r2SCAN + transition-state theory with a kT/h prefactor predicts that a Si dangling bond (backed by two Si and one Ge, a model of the Pb1 centre) near the interface of SiO2 on fully strained Si0.75Ge0.25(001) (a_∥ = a_Si) (1.0 Å into the Si0.75Ge0.25 from interface 1, total charge +1, reaction: Si-H + H in a bond of the channel → bare Si + H2) (remark: one path at one site in one model; an end point may not be fully relaxed; the reactants have a lower arrangement; the same calculation in HSE06 missed its lab check) has a log10(k_f/s⁻¹) with zero-point energy correction at 125 °C of 5.1 and a log10(k_f/s⁻¹) with zero-point energy correction at 400 °C of 8.5.